Calculated properties

Mn8Ru3Pd in P4/mmm
functional: PET-OMat-S (machine-learned potential)
remark: without LO-TO splitting
highest-frequency Γ mode without LO–TO splitting: 269 cm⁻¹